DFT results

With r²SCAN, we obtain for Zr5Co (space group P4/mmm) a density of 6.885 g/cm³, a mean distance to the nearest neighbour of 2.962 Å, a lattice constant a of 3.219 Å, a lattice constant c of 11.99 Å and a mean distance from the Zr site to its first shell of neighbours of 3.136 Å.
Calculations on ScZrRuZn (space group F-43m) with mBEEF yield a volume of 17.6 Å³/atom.
Calculations on Ca2AgSi (space group Fm-3m) with r²SCAN yield an energy of formation of -0.38 eV/atom.
Calculations on MgCd4Te5 (space group Imm2) with r²SCAN yield a lattice constant a of 4.632 Å, a lattice constant b of 23.12 Å, a lattice constant c of 6.529 Å, a density of 5.283 g/cm³, a mean distance to the nearest neighbour of 2.822 Å and a mean distance from Te to its 4 nearest neighbours of 2.832 Å.
With GGA-PBEsol, we obtain for NbAg2Au (space group I4/mmm) a bulk modulus of 168 GPa.
Calculations on awaruite (Ni3Fe) (uniaxial ε_[110] = -3%, ε_⊥ = 0) with PBEsol+DMFT yield a largest lasting moment of a d shell in the paramagnet of 2.499 μB and a largest instantaneous moment of a d shell of 2.727 μB.
With r2SCAN+D3(BJ), we obtain for KBiO2 (space group C2/c) a mean electronic relative permittivity of 4.058 and a long-wavelength refractive index (mean over directions) of 2.014.
With PET-MAD-S 1.6 (machine-learned potential), we obtain for CuPb2As3 (space group Cc) (+3% biaxial strain in the (010) plane) an energy relative to the unstrained cell of 12.77 meV/atom and a mean in-plane stress, positive in tension of 2.412 GPa.
Calculations on V4Cu2CN (space group P-3m1) with GGA-PBEsol yield a phonon-limited resistivity at 300 K of 41.1 μΩ cm.
With r²SCAN, we obtain for Sr3Al2As4 (space group C2/c) a lattice constant a of 13.55 Å, a lattice constant b of 10.47 Å, a lattice constant c of 6.852 Å, a density of 4.213 g/cm³, a mean distance to the nearest neighbour of 2.679 Å and a β of the conventional cell of 90.65 °. Experimentally, it has a density of 4.259 g/cm³ (monoclinic, 200 K, from X-ray cell).
With SevenNet-0 (machine-learned potential), we obtain for Nb3Ru4Al (space group I4/mmm) (remark: without LO-TO splitting) a top optical phonon of 267 cm-1.
With GGA-PBEsol, we obtain for NiCu2 (space group I4/mmm) (-2.4% axial strain in the [110] direction) (remark: without LO-TO splitting) a top optical phonon of 262 cm-1.
With GGA-PBEsol, we obtain for CoRh2Ir (space group I-4m2) an energy of formation of 0.03 eV/atom.
With r2SCAN+D3(BJ)-ATM, we obtain for Cs3KPt2H4 (space group P-4m2) a lowest optical phonon at the zone centre (negative if imaginary) of 17.37 cm⁻¹, a mean electronic relative permittivity of 3.405 and a long-wavelength refractive index (mean over directions) of 1.845.
With GGA-PBEsol, we obtain for NbMo2RuN4 (space group P3m1) a bulk modulus of 309 GPa.
Calculations on LaCuS2 (space group P3m1) (strained +1.5% in shear between [0001] and [1-100]) with r2SCAN+SOC yield an energy relative to the unstrained cell of 0.346 meV/atom and a shear stress of 0.330 GPa.